Calculated properties

a single F-for-O substitution in a low-density model of amorphous InGaZnO$_4$ at 5.53 g/cm³ (at an O site originally bonded to Zn at 1.82 Å, Ga at 1.90 Å, In at 2.21 Å, In at 2.49 Å) was studied in HISS (remark: a learned potential made the glass; not checked against measurements; one site in one model), where its Fermi level, counted upwards from the conduction band minimum, at which the ion takes two electrons and parts into a neutral O vacancy and a distant ion (charge +1) equals -0.02 eV.